When Pd3Te8 in R-3 is calculated with MS0, the density of electronic states g(E) within roughly 0.4 eV on either side of the Fermi level is 0.484 states/eV per atom. When Ba6Bi3N2 in I4/mmm (+1% uniaxial strain parallel to [110]) is calculated with DFT-r2SCAN, the density of electronic states g(E) within roughly 0.4 eV on either side of the Fermi level is 1.197 states/eV per atom, the strain energy per atom is 0.587 meV/atom and the tension-positive uniaxial stress is 0.396 GPa. We ran DFT-r2SCAN on CuAl2-type BCr2 (under an applied pressure of 4.5 GPa) and found that its length of lattice vector a is 5.085 Å, its unit-cell edge length c is 4.225 Å, its ρ is 6.981 g/cm^3, its average nearest-neighbor distance ⟨d_NN⟩ is 2.152 Å, its shortest B–neighbor distance in the first coordination shell is 2.112 Å and its distance from boron to the furthest atom in its first coordination sphere is 2.171 Å. As measured, BCr2 (CuAl2 type, I4/mcm) at ambient pressure has a = 5.18, c = 4.32 Å and a density of 6.53 g/cm³ (theoretical (X-ray) density). We ran DFT (LDA) on Al2B6N5P3 in P3m1 (-2% uniaxial strain parallel to [1-100]) and found that its theoretical bandgap energy is 0.0 eV. We ran SevenNet-0 (machine-learned potential) on Ga2Ti5Zn in I4/mmm and found that its B_0 is 117 GPa. We ran DFT-PBEsol on AlCsS2 in C2/c (-2.25% uniaxial strain parallel to [010]) (remark: doubtful) and found that its hole effective mass m_h* harmonically averaged over directions is 1.911 m_0. We ran DFT-PBEsol on Pt2RuSi3Ti3 in P3m1 and found that its mean atomic volume is 17 A^3/atom. When MnNi2PtW2 in P4mm is calculated with PET-OMat-S (machine-learned potential) (remark: not the ground state), the ΔE_f is 0.0 eV per atom. We ran DFT-r2SCAN on Hg3PbSSe3 in P3m1 and found that its electron effective mass is 0.08 m_0. When W3Pt in Pm-3n (on the lattice of V3Pt) is calculated with DFT-HSE06, the B_0 is 578 GPa. When AgBr3ClFe in P1 is calculated with DFT-HSE06, the max. atomic spin moment m_s is 3.939 Bohr magnetons. We ran PBEsol+DMFT on MoO6TiZr in Cm and found that its largest paramagnetic-state d-shell local moment at long times is 1.709 Bohr magnetons and its maximum short-time (τ = 0) d-shell moment is 2.159 Bohr magnetons. We ran AM05 on Y3PSb2 in P-3m1 (+1.5% biaxial strain in the (0001) plane, other dimensions held) and found that its density of electronic states g(E) within roughly 0.2 eV on either side of the Fermi level is 0.178 states/eV per atom, its strain energy per atom is 6.035 meV/atom and its average in-plane stress (tensile positive) is 2.327 GPa. When Ca2Ni2O5 in P4/mmm ((110) in-plane biaxial strain of +1.2%) is calculated with DFT-r2SCAN, the mean atomic volume is 11 A^3/atom. We ran DFT-PBEsol on Ga2Mo3 in P4/mbm and found that its elastic stiffness coefficient c33 is 310.9 GPa, its elastic stiffness coefficient c44 is 147.7 GPa, its ν_H is 0.303, its speed of sound (longitudinal, polycrystalline) is 6.085 km s⁻¹, its isotropic aggregate V_S is 3.236 km s⁻¹ and its Debye temperature derived from elastic moduli is 437.4 K. When F6Li2W in P-31c is calculated with DFT-r2SCAN, the ρ is 5.287 g/cm^3, the average nearest-neighbor distance ⟨d_NN⟩ is 1.991 Å, the length of lattice vector a is 5.172 Å and the unit-cell edge length c is 8.452 Å. When CuGaSTe in R3m is calculated with rev-vdW-DF2, the ΔE_f is -0.2 eV per atom. We ran GAM on Bi2MgO4 in C2/m (under an applied pressure of 4.5 GPa) and found that its electron effective mass is 0.73 m_0. We ran AM05 on Pd3Sc4 in R-3m (remark: doubtful: it includes the strain energy of another functional's geometry) and found that its ΔE_f is -0.7 eV per atom. When CIN in P4/nmm (using the CBrN cell parameters) is calculated with r²SCAN+D3(BJ), the electron effective mass is 1.28 m_0. We ran DFT (LDA) on Bi2Ge2S2Te3 in R3m and found that its hole effective mass m_h* harmonically averaged over directions is 0.421 m_0. When Mn3Si in Pm-3n is calculated with DFT-HSE06, the spin polarization around the Fermi energy is -27.63 % and the max. atomic spin moment m_s is 4.048 Bohr magnetons. As measured, Mn3Si (DO3, Fm-3m) has an ordered moment of 1.72 μB (for Mn, B site). We ran DFT-PBEsol on InPo2Y in R-3m and found that its mean atomic volume is 34 A^3/atom. When HfLiRhSn in F-43m is calculated with DFT-PBEsol, the polycrystalline shear modulus in the Voigt-Reuss-Hill approximation is 75.07 GPa, the Young's modulus (Voigt–Reuss–Hill average) is 191.6 GPa, the elastic stiffness coefficient c11 is 207.0 GPa, the elastic stiffness coefficient c12 is 110.3 GPa and the elastic stiffness coefficient c44 is 100.9 GPa.